DFT results

Compound	Symmetry	Functional	Remark	Result
ordered Sn0.25Si0.75	Fmm2	GFN1-xTB (tight binding)	-	shear modulus (VRH average) 24.76 GPa; VRH-averaged elastic modulus E 67.00 GPa; VRH Poisson's ratio 0.353; Vickers hardness (empirical model) 3.738 GPa; speed of sound (longitudinal, polycrystalline) 5.741 km/s; speed of sound (shear waves, polycrystal) 2.734 km/s
ordered W0.5Mo0.5Si2	Cmme	PET-MAD-S 1.6 (machine-learned potential)	-	shear modulus (VRH average) 176.4 GPa; VRH-averaged elastic modulus E 407.1 GPa; VRH Poisson's ratio 0.154; speed of sound (longitudinal, polycrystalline) 7.271 km/s; speed of sound (shear waves, polycrystal) 4.650 km/s; θD from the mean sound velocity 642.0 K
K2TaAsO6	Fm-3m	GGA-PBE	-	shear modulus (VRH average) 129.0 GPa; VRH-averaged elastic modulus E 310.1 GPa
LiNbS3	R-3	SevenNet-l3i5 (machine-learned potential)	-	shear modulus (VRH average) 15.28 GPa; VRH-averaged elastic modulus E 40.12 GPa; stiffness matrix element C11 69.39 GPa; stiffness matrix element C12 30.79 GPa; stiffness matrix element C13 20.84 GPa; stiffness matrix element C33 47.01 GPa
V2TaMoC4	C2/m	PET-OMAD-S (machine-learned potential)	-	shear modulus (VRH average) 159.3 GPa; VRH-averaged elastic modulus E 404.7 GPa; VRH Poisson's ratio 0.270; speed of sound (longitudinal, polycrystalline) 7.440 km/s; speed of sound (shear waves, polycrystal) 4.174 km/s; θD from the mean sound velocity 648.7 K
Mn2Fe2Co	Cm	MEAM (force field)	-	shear modulus (VRH average) 52.98 GPa; VRH-averaged elastic modulus E 143.8 GPa; VRH Poisson's ratio 0.357; speed of sound (longitudinal, polycrystalline) 5.490 km/s; speed of sound (shear waves, polycrystal) 2.592 km/s; θD from the mean sound velocity 381.3 K
CdZn5S4Se2	Cm	Stillinger-Weber (force field)	-	shear modulus (VRH average) 33.44 GPa; VRH-averaged elastic modulus E 87.84 GPa; frequency of the highest optical mode at Γ in the computed cell 451.9 cm-1
YTaSi2	Pmc21	SevenNet-0 (machine-learned potential)	-	shear modulus (VRH average) 59.90 GPa; VRH-averaged elastic modulus E 158.6 GPa; VRH Poisson's ratio 0.324
Sn2GeSSe5	Cm	PET-OMat-S+D3(BJ) (machine-learned potential)	-	shear modulus (VRH average) 16.10 GPa; VRH-averaged elastic modulus E 41.73 GPa; VRH Poisson's ratio 0.296
V4Co2Ni2Si3Ge	Fmm2	SevenNet-l3i5 (machine-learned potential)	-	shear modulus (VRH average) 43.34 GPa; VRH-averaged elastic modulus E 122.1 GPa; frequency of the highest optical mode at Γ in the computed cell 385.4 cm-1; energy relative to the composition-weighted average of V2CoNiSi2 and V2CoNiGe2 in their P-4m2 forms 2.775 meV atom⁻¹; VRH Poisson's ratio 0.409; speed of sound (longitudinal, polycrystalline) 6.839 km/s
PdNi2	I4/mmm	MEAM (force field)	-	shear modulus (VRH average) 73.71 GPa; VRH-averaged elastic modulus E 195.4 GPa; stiffness matrix element C11 309.9 GPa; stiffness matrix element C12 108.0 GPa; stiffness matrix element C13 154.8 GPa; stiffness matrix element C33 230.8 GPa
InAlS3	R3c	PET-OMat-S (machine-learned potential)	-	shear modulus (VRH average) 34.59 GPa; VRH-averaged elastic modulus E 90.64 GPa; stiffness matrix element C11 138.1 GPa; stiffness matrix element C12 66.05 GPa; stiffness matrix element C13 46.13 GPa; stiffness matrix element C33 126.8 GPa
In2AlGaO6	Pm	GGA-PBE	-	shear modulus (VRH average) 77.89 GPa; VRH-averaged elastic modulus E 203.4 GPa; frequency of the highest optical mode at Γ in the computed cell 627.9 cm-1; energy relative to the composition-weighted average of InAlO3 and InGaO3 in their R3m forms 0.252 meV atom⁻¹; VRH Poisson's ratio 0.306; speed of sound (longitudinal, polycrystalline) 6.789 km/s
Sc6YGaN8	P-1	SevenNet-0 (machine-learned potential)	-	shear modulus (VRH average) 96.52 GPa; VRH-averaged elastic modulus E 248.6 GPa; frequency of the highest optical mode at Γ in the computed cell 683.1 cm-1; energy relative to the composition-weighted average of Sc3YN4 and Sc3GaN4 in their C2/m forms 10.78 meV atom⁻¹; VRH Poisson's ratio 0.288; speed of sound (longitudinal, polycrystalline) 8.244 km/s
CsTlClI	P4mm	GGA-PBEsol	-	shear modulus (VRH average) 4.10 GPa; VRH-averaged elastic modulus E 11.04 GPa; stiffness matrix element C11 23.47 GPa; stiffness matrix element C12 16.41 GPa; stiffness matrix element C13 3.71 GPa
RhCuAl4	I422	PET-OMAD-S (machine-learned potential)	-	shear modulus (VRH average) 16.44 GPa; VRH-averaged elastic modulus E 47.07 GPa; stiffness matrix element C11 136.3 GPa; stiffness matrix element C12 134.2 GPa; stiffness matrix element C13 77.79 GPa; stiffness matrix element C33 178.9 GPa
Ir4Pd4Ge3Si5	Pm	PET-OMat-S (machine-learned potential)	-	shear modulus (VRH average) 67.99 GPa; VRH-averaged elastic modulus E 179.0 GPa; frequency of the highest optical mode at Γ in the computed cell 391.6 cm-1
Ga2In2AsSb3	Cm	GGA-PBEsol	doubtful	shear modulus (VRH average) 25.89 GPa; VRH-averaged elastic modulus E 66.19 GPa; VRH Poisson's ratio 0.278; Vickers hardness (empirical model) 3.910 GPa; speed of sound (longitudinal, polycrystalline) 3.872 km/s; speed of sound (shear waves, polycrystal) 2.147 km/s
Sn2Pb6Se5Te2S	Pm	PET-OMat-S (machine-learned potential)	-	shear modulus (VRH average) 15.38 GPa; VRH-averaged elastic modulus E 39.79 GPa; frequency of the highest optical mode at Γ in the computed cell 180.9 cm-1; energy relative to the composition-weighted average of Sn2Pb6Se5Te3 and Sn2Pb6Se5S3 in their Pm forms 9.061 meV atom⁻¹
MnNiCl2Br2	C2/m	rVV10	-	shear modulus (VRH average) 11.90 GPa; VRH-averaged elastic modulus E 31.02 GPa; largest local spin magnetic moment μ_spin 4.327 μ_B
Y2Sc5InN8	Cmmm	PET-OMat-S (machine-learned potential)	-	shear modulus (VRH average) 120.9 GPa; VRH-averaged elastic modulus E 295.1 GPa; VRH Poisson's ratio 0.220
Mg2CdZn3O6	Cm	GGA-PBEsol	-	shear modulus (VRH average) 35.43 GPa; VRH-averaged elastic modulus E 97.25 GPa; VRH Poisson's ratio 0.372
CuAg4Al	Pm	EAM (force field)	-	shear modulus (VRH average) 36.39 GPa; VRH-averaged elastic modulus E 98.37 GPa; frequency of the highest optical mode at Γ in the computed cell 260.8 cm-1; energy relative to the composition-weighted average of Cu5Al and Ag5Al in their P2/m forms 17.19 meV atom⁻¹
Ga4Al3Zn	Cm	PET-MAD-S 1.6 (machine-learned potential)	-	shear modulus (VRH average) 36.48 GPa; VRH-averaged elastic modulus E 92.63 GPa; frequency of the highest optical mode at Γ in the computed cell 334.9 cm-1; energy relative to the composition-weighted average of GaAl and GaZn in their Aem2 forms -14.81 meV atom⁻¹; VRH Poisson's ratio 0.270; speed of sound (longitudinal, polycrystalline) 4.980 km/s